Calculated properties

Task: estimate the PBEsol on r²SCAN geometries result for a K-for-Ti substitution in titanium disilicide (Fddd) (remark: not checked against measurements).
Answer: heat of solution of potassium (references: bulk K and bulk Ti) 7.52 eV

Q: What does HSE06 on r²SCAN geometries give for Ir_i in amorphous Sc2O3 (charge +2, Fermi level at mid-gap, mean over cells' lowest sites) (remark: not checked against measurements; a learned potential made the glass)?
A: The solution energy referenced to the isolated Ir atom is -3.71 eV.

Q: What does RPBE on r²SCAN geometries give for a Ge-for-Rh substitution in rhodium aluminide (Pm-3m) (rich limits set by the pure elements or spontaneous vacancies, ignoring other compounds) (remark: not checked against measurements)?
A: The dissolution energy of Ge from bulk Ge (Rh-rich) is 3.33 eV and the dissolution energy of Ge from bulk Ge (Al-rich) is 1.74 eV.

Task: estimate the optB86b-vdW on r²SCAN geometries result for a W-for-Ni substitution in Al3Ni2 (P-3m1) (remark: not checked against measurements).
Answer: heat of solution of tungsten (references: bulk W and bulk Ni) 3.68 eV

Q: What does rev-vdW-DF2 on r²SCAN+rVV10 geometries give for one H2 molecule in Hf2Si2O5N2 (amorphous) (at one cell's lowest site, centred 2.54 Å from the nearest atom of the undisturbed glass, closest contact H to N 2.41 Å) (remark: not checked against measurements; a learned potential made the glass)?
A: The solution energy E_sol (gas-phase reference, negative = bound) is -0.05 eV.

Task: estimate the optB86b-vdW on r²SCAN geometries result for a Be-for-N substitution in zirconium(III) nitride (Fm-3m) (rich limits set by the pure elements or spontaneous vacancies, ignoring other compounds) (remark: not checked against measurements).
Answer: dissolution energy of Be from bulk Be (Zr-rich) 1.46 eV and dissolution energy of Be from bulk Be (N-rich) 4.28 eV

Task: estimate the RPBE on r²SCAN geometries result for a Co-for-Si substitution in iridium monosilicide (Pnma) (rich limits set by the pure elements or spontaneous vacancies, ignoring other compounds) (remark: not checked against measurements).
Answer: dissolution energy of Co from bulk Co (Ir-rich) 1.46 eV and dissolution energy of Co from bulk Co (Si-rich) 2.78 eV

Q: What does r²SCAN give for Fe on Hf's site in Hf (P63/mmc) (remark: not checked against measurements)?
A: The solution energy of Fe relative to bulk Fe is 0.99 eV.

Task: estimate the r²SCAN+rVV10 on rescaled r²SCAN geometries result for F bound to the B vacancy in titanium diboride (P6/mmm) (F next to 3 Ti and 4 B, including the vacancy's formation, F taken from F2 gas, removed B referred to the pure element) (remark: not checked against measurements).
Answer: solution energy without ZPE correction 3.40 eV and dissolution energy with r2SCAN zero-point correction 3.45 eV

Q: What does PBEsol on r²SCAN geometries give for Zn on Si's site in NiSi2 (Fm-3m) (rich limits set by the pure elements or spontaneous vacancies, ignoring other compounds) (remark: not checked against measurements)?
A: The dissolution energy of Zn from bulk Zn (Ni-rich) is -0.95 eV and the dissolution energy of Zn from bulk Zn (Si-rich) is -0.27 eV.

Task: estimate the RPBE on r²SCAN geometries result for a Li-for-Mo substitution in molybdenum monocarbide (P-6m2) (rich limits set by the pure elements or spontaneous vacancies, ignoring other compounds) (remark: not checked against measurements).
Answer: dissolution energy of Li from bulk Li (Mo-rich) 3.56 eV and dissolution energy of Li from bulk Li (C-rich) 3.19 eV

Task: estimate the r²SCAN result for Sc on Si's site in WSi2 (I4/mmm) (rich limits set by the pure elements or spontaneous vacancies, ignoring other compounds) (remark: not checked against measurements; may not be converged with the cell's size).
Answer: dissolution energy of Sc from bulk Sc (W-rich) 0.76 eV and dissolution energy of Sc from bulk Sc (Si-rich) 1.23 eV

Task: estimate the r²SCAN on r²SCAN+rVV10 geometries result for one He atom in amorphous Na2Si2O5 (at one cell's lowest site, centred 2.51 Å from the nearest atom of the undisturbed glass, closest contact He to Na 2.54 Å) (remark: not checked against measurements; a learned potential made the glass).
Answer: solution energy E_sol (gas-phase reference, negative = bound) 0.02 eV

Q: What does PBEsol on r²SCAN geometries give for Na at an interstitial site in dinickel silicide (Pnma) (remark: not checked against measurements; the whole cell distorts, so it may depend on the cell's size; it pushes an atom of Ni off its site)?
A: The solution energy of Na relative to bulk Na is 5.64 eV.

Q: What does r²SCAN+rVV10 on rescaled r²SCAN geometries give for Br at an interstitial site in titanium monosilicide (Pnma) (most stable site, Br taken from HBr with release of H2) (remark: not checked against measurements; the lowest interstitial has a host atom off its site, which may take a high barrier to reach; in the undisturbed crystal it would dissolve less, bind to vacancies more strongly and perhaps move faster; the small cell strains the interstitial, raising its energy)?
A: The solution energy without ZPE correction is 6.91 eV and the dissolution energy with r2SCAN zero-point correction is 6.93 eV.

Q: What does HSE06 on r²SCAN geometries give for Sr_i in amorphous HfO2 (charge +2, Fermi level at mid-gap, mean over cells' lowest sites) (remark: not checked against measurements; a learned potential made the glass; the glass settled further in some cells)?
A: The solution energy referenced to the isolated Sr atom is -5.10 eV.